First-principles data

Compound	Symmetry	System	Theory	Formation enthalpy [eV/atom]	measured
Pt3Si4	Pnma	-	r2SCAN	-0.48	-
K3BaTa4O12	Im-3m	-	r2SCAN	-3.01	-
Bi$_{3}$InTe$_{4}$	Pm	-	r2SCAN+rVV10	-0.25	-
Cu7Be6	R-3m	-	r2SCAN	-0.08	-
ZrO$_{2}$	C2/m	-	r2SCAN0	-3.73	ZrO2 (monoclinic, P21/c): formation enthalpy -263.1 kcal/mol (298 K)
Cs$_{3}$In$_{2}$As$_{3}$	C2/m	-	r2SCAN+rVV10	-0.60	-
CsAg2As	I41/amd	-	HSE06+D3	-0.09	-
CoBe$_{8}$Ga	R3m	-	r2SCAN	-0.08	-
Th$_{4}$C$_{3}$As	R$\bar{3}$m	-	r2SCAN	-0.72	-
PdPt$_{2}$P$_{6}$	Pnnm	-	r2SCAN+rVV10	-0.64	-
CoRhSe$_{3}$	Pna2$_{1}$	-	r2SCAN	-0.39	-
Li8AlN	P3m1	no spin	r2SCAN	-0.27	-
Ca2Zn17	R-3m	-	r2SCAN	-0.21	-
Na$_{6}$PdGe$_{2}$S$_{8}$	P$\bar{1}$	-	rev-vdW-DF2	-0.88	-
Zr$_{2}$Nb$_{2}$Zn	P4/mmm	-	r2SCAN	-0.11	-
MnAlB$_{4}$	P6/mmm	-	r2SCAN	-0.19	-
TlAuGeTe$_{3}$	P4/mcc	-	r2SCAN	-0.17	-
CrMnSi$_{4}$	P2	-	r2SCAN	-0.19	-
FeSe	I$\bar{4}$m2	-	r2SCANh	-0.51	FeSe (P4/nmm): formation enthalpy -75.3 kJ/mol (298 K)
ScB$_{3}$	P6/mmm	-	r2SCAN	-0.36	-
CdGe6Si2S	R3m	-	r2SCAN	-0.12	-
two-layer pseudowollastonite (CaSiO3)	C2/c	-	r2SCAN	-3.26	formation enthalpy -1629.5 kJ/mol (pseudowollastonite, 298 K)
Cu$_{4}$AlSi	P2$_{1}$/m	-	r2SCAN	-0.12	-
Ca$_{3}$LaInO$_{4}$	I4mm	-	r2SCAN	-2.78	-
BiInS$_{2}$	P6$_{3}$/mcm	-	r2SCAN+rVV10	-0.56	-
RbFeSiO$_{4}$	P2$_{1}$	-	r2SCAN+U+rVV10	-2.42	-
VReS4	Pmma	-	r2SCAN+rVV10	-0.86	-
YBO3	R-3c	-	r2SCAN	-3.35	-
GaCrVO$_{4}$F	C2/m	-	r2SCAN+U	-2.48	-
CrMoF6	R-3	-	r2SCAN+U+rVV10	-2.92	-
Cs$_{3}$Ag	P$\bar{6}$2m	-	r2SCAN	0.05	-
Ti3Cu2O	P4132	-	r2SCAN	-1.03	-